With r²SCAN, we obtain for Li2TaNbO6 in P4/m (remark: doubtful: it includes the strain energy of another functional's geometry) an E_form of -2.73 eV per atom.